First-principles data

Within PET-OMat-S (machine-learned potential), Hf2FeCo6 in C2/m, No. 12 is found to have a shear modulus (Hill average) of 52.92 GPa, a Young's modulus (Hill average) of 142.6 GPa, a Poisson's ratio (Hill average) of 0.347, a longitudinal speed of sound in a polycrystal of 4.525 km/s, a transverse speed of sound in a polycrystal of 2.189 km/s and an elastic Debye temperature of 313.1 K.
Within PET-OMat-S (machine-learned potential), Co3Sn2Sb in P4/mmm, No. 123 is found to have a shear modulus (Hill average) of 12.75 GPa, a Young's modulus (Hill average) of 36.68 GPa, an elastic constant C11 of 129.2 GPa, an elastic constant C12 of 88.25 GPa, an elastic constant C13 of 82.63 GPa and an elastic constant C33 of 127.9 GPa.
Within PET-OMat-S (machine-learned potential), Ag2HgSiS2Te2 in Aem2, No. 39 is found to have a shear modulus (Hill average) of 12.75 GPa, a Young's modulus (Hill average) of 33.80 GPa, a Poisson's ratio (Hill average) of 0.326, a longitudinal speed of sound in a polycrystal of 2.977 km/s, a transverse speed of sound in a polycrystal of 1.514 km/s and an elastic Debye temperature of 165.4 K.
Cu2GaInO4 in P-3m1, No. 164 was studied in SevenNet-l3i5 (machine-learned potential), where its shear modulus (Hill average) equals 43.36 GPa, its Young's modulus (Hill average) equals 117.9 GPa, its elastic constant C11 equals 176.1 GPa, its elastic constant C12 equals 89.27 GPa, its elastic constant C13 equals 106.0 GPa and its elastic constant C33 equals 396.4 GPa.
Within MACE-MPA-0 (machine-learned potential), In4AlP4Sb in Imm2, No. 44 is found to have a shear modulus (Hill average) of 26.13 GPa, a Young's modulus (Hill average) of 69.18 GPa, a Poisson's ratio (Hill average) of 0.324, a Vickers hardness (empirical estimate) of 3.946 GPa, a longitudinal speed of sound in a polycrystal of 4.714 km/s and a transverse speed of sound in a polycrystal of 2.406 km/s.
Na2ThAs2 in P-3m1 (on the lattice of Na2ThP2) was studied in MACE-MPA-0 (machine-learned potential), where its shear modulus (Hill average) equals 25.19 GPa, its Young's modulus (Hill average) equals 66.77 GPa, its elastic constant C11 equals 102.7 GPa, its elastic constant C12 equals 50.17 GPa, its elastic constant C13 equals 48.33 GPa and its elastic constant C33 equals 80.36 GPa.
Within MACE-MPA-0 (machine-learned potential), Ag10Au2AlIn3 in Pmmm, No. 47 is found to have a shear modulus (Hill average) of 19.33 GPa, a Young's modulus (Hill average) of 53.65 GPa, a Poisson's ratio (Hill average) of 0.388, a longitudinal speed of sound in a polycrystal of 3.195 km/s, a transverse speed of sound in a polycrystal of 1.368 km/s and an elastic Debye temperature of 173.9 K.
Within PET-OMAD-S (machine-learned potential), SnSTe in F-43m (on the lattice of ReSTe) is found to have a shear modulus (Hill average) of 23.88 GPa, a Young's modulus (Hill average) of 67.21 GPa, an elastic constant C11 of 166.4 GPa, an elastic constant C12 of 97.40 GPa, an elastic constant C44 of 18.60 GPa and a Poisson's ratio (Hill average) of 0.407.
Within SevenNet-l3i5 (machine-learned potential), CsTlSnF6 in P312, No. 149 is found to have a shear modulus (Hill average) of 4.92 GPa, a Young's modulus (Hill average) of 13.36 GPa, an elastic constant C11 of 31.47 GPa, an elastic constant C12 of 24.54 GPa, an elastic constant C13 of 9.78 GPa and an elastic constant C33 of 13.29 GPa.
MgAu8 in I4/mmm was studied in MACE-MPA-0 (machine-learned potential), where its shear modulus (Hill average) equals 21.16 GPa, its Young's modulus (Hill average) equals 60.03 GPa, its elastic constant C11 equals 152.6 GPa, its elastic constant C12 equals 100.5 GPa, its elastic constant C13 equals 113.8 GPa and its elastic constant C33 equals 140.2 GPa.
Within MACE-MPA-0 (machine-learned potential), Co8Ga in I4/mmm, No. 139 is found to have a shear modulus (Hill average) of 85.10 GPa, a Young's modulus (Hill average) of 220.6 GPa, an elastic constant C11 of 312.0 GPa, an elastic constant C12 of 80.19 GPa, an elastic constant C13 of 144.2 GPa and an elastic constant C33 of 259.5 GPa.
Within PET-OMAD-S (machine-learned potential), Sc5In2N7 in C2/m, No. 12 (38% unlike-species pairs, C2/m ordering) is found to have a shear modulus (Hill average) of 122.2 GPa, a Young's modulus (Hill average) of 302.3 GPa, a Poisson's ratio (Hill average) of 0.237, a longitudinal speed of sound in a polycrystal of 7.898 km/s, a transverse speed of sound in a polycrystal of 4.638 km/s and an elastic Debye temperature of 677.5 K.
SrCuNiP2 in F222, No. 22 (F222 ordered phase) was studied in PET-OMat-S (machine-learned potential), where its shear modulus (Hill average) equals 58.81 GPa, its Young's modulus (Hill average) equals 144.8 GPa, its highest zone-centre vibration of the computed cell equals 307.0 cm⁻¹, its energy relative to the I-4m2 order equals -5.413 meV/atom, its Poisson's ratio (Hill average) equals 0.231 and its longitudinal speed of sound in a polycrystal equals 5.464 km/s.
Within PET-OMat-S (machine-learned potential), Sc3Fe2Au in P4/mmm, No. 123 is found to have a shear modulus (Hill average) of 36.22 GPa, a Young's modulus (Hill average) of 97.23 GPa, an elastic constant C11 of 163.9 GPa, an elastic constant C12 of 61.93 GPa, an elastic constant C13 of 84.12 GPa and an elastic constant C33 of 135.7 GPa.
AgCdAlTe3 in Cm, No. 8 was studied in PET-MAD-S 1.6 (machine-learned potential), where its shear modulus (Hill average) equals 15.32 GPa, its Young's modulus (Hill average) equals 41.10 GPa, its Poisson's ratio (Hill average) equals 0.341, its longitudinal speed of sound in a polycrystal equals 3.426 km/s, its transverse speed of sound in a polycrystal equals 1.681 km/s and its elastic Debye temperature equals 176.8 K.
Within MACE-MPA-0+D3(BJ) (machine-learned potential), CsTlHg2Sb2 in P-3m1 is found to have a shear modulus (Hill average) of 9.72 GPa, a Young's modulus (Hill average) of 25.32 GPa, an elastic constant C11 of 52.42 GPa, an elastic constant C12 of 27.97 GPa, an elastic constant C13 of 19.63 GPa and an elastic constant C33 of 15.39 GPa.